First-principles data

Within DD-PBE0, one H sitting in an O vacancy of amorphous In-Y oxide having In:Y = 5:1 (6 sampled electron trap sites, E_F at the CBM) (remark: a learned potential made the glass; not checked against measurements) is found to have a share of sites whose stable charge is +1 of 100 %.